USn3 (Pm-3m) by PBEsol+U (remark: not the ground state; doubtful) -> total magnetic moment per atom 0.31 μ_B/atom
C2H12F6N6Ti (C2/m, #12), at 4 GPa by rVV10 -> volume 8.4 Å³/atom
PdCr2Te6 (P-31m, #162), at 2 GPa by PBEsol -> DOS near E_F (about ±0.2 eV) 0.419 states/eV per atom, spin polarization ratio near the Fermi energy 35.40 %, highest spin magnetic moment among all atomic sites 2.617 μB
W3Hf2Ta3 (Immm, #71), using the Ta3Nb2W3 cell parameters by r2SCAN -> DOS near E_F (about ±0.2 eV) 0.963 states/eV per atom
VP2O6F2 (P-3) by rev-vdW-DF2 -> formation energy per atom -2.45 eV atom⁻¹
ReCoIn (I4mm) by HISS -> theoretical E_gap 0.00 eV
Pd2PtFe (P3m1, #156), tetrahedral spin order by PBEsol -> DOS near E_F (about ±0.4 eV) 1.181 states/eV per atom, highest spin magnetic moment among all atomic sites 2.823 μB, energy difference E − E(ferromagnetic start) 202.0 meV per Fe atom
NbLi2F6 (P-31m, #162) by PBEsol -> elastic stiffness c33 109.7 GPa, elastic stiffness c44 44.17 GPa, isotropic Poisson ratio (VRH) 0.264, v_L (polycrystal) 5.273 km/s, S-wave velocity of the polycrystalline material 2.985 km/s, Debye temperature Θ_D from the average sound velocity 447.1 K
ordered IrGa0.2Al0.8 (P4/mmm, #123), shear strain of +3% between the [110] and [001] directions by HSE12s -> theoretical E_gap 0.00 eV
L21 SnCuNi2 by SevenNet-0 (machine-learned potential) (remark: without LO-TO splitting) -> highest optical phonon frequency at Γ 184 1/cm
IrTa2Ge2 (P4/mbm, #127) by MACE-MPA-0 (machine-learned potential) -> B_0 188 GPa
CoRh (R-3m, #166) by vdW-DF-cx -> DOS near E_F (about ±0.2 eV) 1.595 states/eV per atom, Fermi-surface average of v_F 3.507 10⁵ m/s, spin polarization ratio near the Fermi energy -10.91 %, highest spin magnetic moment among all atomic sites 1.636 μB